First-principles data

Q: What does DFT (r2SCAN) give for tetragonal Zn2GeSiP4 (I-4) (at 600 K)?
A: The frequency below which heat is carried (50%) is 50 cm-1 and the frequency below which heat is carried (90%) is 92 cm-1.

Q: What does DFT (r2SCAN) give for tetragonal ordered Mg0.2Cd0.8O (I-4)?
A: The rms displacement along one axis (O, 0 K) is 5.8 pm, the rms displacement along one axis (O, 300 K) is 10.5 pm, the rms displacement along one axis (Mg, 0 K) is 5.1 pm, the rms displacement along one axis (Mg, 300 K) is 9.4 pm, the rms displacement along one axis (Cd, 0 K) is 4.2 pm and the rms displacement along one axis (Cd, 300 K) is 11.0 pm.

Q: What does r2SCAN+rVV10 and r2SCAN give for orthorhombic Ba3GaS4Cl (Pnma)?
A: The electron Frohlich coupling is 2.61, the electron polaron binding is 74 meV, the electron polaron mass is 1.1 m_e, the hole Frohlich coupling is 3.68, the hole polaron binding is 106 meV and the mean longitudinal polar phonon is 27 meV.

Q: What does DFT (r2SCAN) give for anduoite (RuAs2) (at 600 K)?
A: The median free path (heat carriers) is 22 nm, the median speed (heat carriers) is 2.6 km/s and the median lifetime (heat carriers) is 9.3 ps.

Task: estimate the DFT (r2SCAN) result for ZnBeSe2 (Pmn21) (at 300 K).
Answer: cubic forces at classical thermal displacements percent of harmonic 18, four phonon percent of heat carrying phonons scattering 8 and tunnelling percent of conductivity 0.00

Task: estimate the DFT (r2SCAN) result for Zn7P10 (Fdd2).
Answer: largest Pockels coefficient 0.56 pm/V, largest n3r 22.1 pm/V and largest n3r over the permittivity along the field 1.24 pm/V

Task: estimate the r2SCAN and HSE06 result for orthorhombic SrCuF4 (strontium copper fluoride) (Cmc21).
Answer: highest polar longitudinal frequency 570 cm-1

Q: What does r2SCAN with spin–orbit coupling give for conduction-band electrons in tetragonal Al2GeTe (I-42d)?
A: The highest power factor over relaxation time (300 K) is 9.5 ×10¹⁰ W/(m K² s), the highest power factor over relaxation time (600 K) is 27 ×10¹⁰ W/(m K² s) and the highest power factor over relaxation time (900 K) is 58 ×10¹⁰ W/(m K² s).

Task: estimate the DFT (r2SCAN) result for rhombohedral Ba3CaPdO6 (barium calcium palladium oxide) (R-3c).
Answer: mean on site force constant (Ba) 109 N/m, mean on site force constant (Ca) 166 N/m, mean on site force constant (Pd) 504 N/m and mean on site force constant (O) 135 N/m

Task: estimate the r2SCAN with spin–orbit coupling result for holes in InSeS (P21/c).
Answer: Seebeck coefficient at 600 K (doping 1e+18 per cm³) 678 μV/K, Seebeck coefficient at 600 K (doping 1e+19 per cm³) 480 μV/K, Seebeck coefficient at 600 K (doping 1e+20 per cm³) 286 μV/K and Seebeck coefficient at 600 K (doping 1e+21 per cm³) 123 μV/K

Task: estimate the hybrid DFT (HSE06) result for orthorhombic CsYZnSe3 (cesium yttrium zinc selenide) (Cmcm).
Answer: electronic permittivity 4.89, refractive index 2.21, birefringence 0.280, reflectance below the gap 0.142 and electronic polarisability 24.0 Å³ per formula unit

Q: What does HSE06 with spin–orbit coupling give for conduction-band electrons in monoclinic Ag2CdSnTe3S (Cm)?
A: The Seebeck coefficient at 600 K (doping 1e+18 per cm³) is -314 μV/K, the Seebeck coefficient at 600 K (doping 1e+19 per cm³) is -152 μV/K and the Seebeck coefficient at 600 K (doping 1e+20 per cm³) is -87 μV/K.